DFT results

We ran HSE06 on GaSiO<sub>3</sub> (#162) (+1.5% shear strain between [1-100] and [0001]) and found that its electron effective mass is 0.40 mₑ.